Computed values

Compound; Space group; System; Method; Average nearest-neighbor distance [Å]; Slab thickness between the outermost nuclei [Å]; Shortest interatomic distance [Å]
Mg5S4Te; R-3m; (11-20) surface, 3.8 Å film; DFT (PBEsol); 2.418; 3.031; 2.375
B2 CuSc; Pm-3m, no. 221; (110) surface plane, film thickness 18.5 Å; DFT (PBE); 2.733; 16.20; 2.672